DFT results

With rev-vdW-DF2, we obtain for the reaction Ta(NH3)Br* → Ta(HBr)(NH2)* on N-terminated ε-TaN(10-11) a d(N–H) at the transition state for the bond being cleaved of 2.15 Å, a dTS(Br-H), forming bond of 1.49 Å, a magnitude of the TS imaginary frequency with the slab atoms held fixed of 381 cm^-1, a net adsorbate charge at the transition state from Bader analysis of 0.79 e and a ZPE correction to the forward barrier of -0.22 eV.

With rev-vdW-DF2, we obtain for the reaction Ti(CH3CH(CH3)O)3(NH2)* → Ti(CH3CH(CH3)O)3(NH)* + H* on N/Ti-terminated TiN(100) a d(N–H) at the transition state for the bond being cleaved of 1.44 Å, a magnitude of the TS imaginary frequency with the slab atoms held fixed of 1371 cm^-1, a net adsorbate charge at the transition state from Bader analysis of -0.73 e and a ZPE correction to the forward barrier of -0.17 eV.

With rev-vdW-DF2, we obtain for the reaction Mo(N(CH3)2)(NH)* → Mo(HN(CH3)2)N* on Mo/N-terminated β-Mo2N(001) a d(N–H) at the transition state for the bond being cleaved of 1.24 Å, a dTS(N-H), forming bond of 1.43 Å, a magnitude of the TS imaginary frequency with the slab atoms held fixed of 1476 cm^-1, a net adsorbate charge at the transition state from Bader analysis of -0.37 e and a ZPE correction to the forward barrier of -0.13 eV.

Calculations on the bond scission of adsorbed NH₂NH that gives NHNH* and H* on ruthenium (0001) with rev-vdW-DF2 yield a d(N–H) at the transition state for the bond being cleaved of 1.52 Å, a magnitude of the TS imaginary frequency with the slab atoms held fixed of 1306 cm^-1, a net adsorbate charge at the transition state from Bader analysis of -0.45 e and a ZPE correction to the forward barrier of -0.28 eV.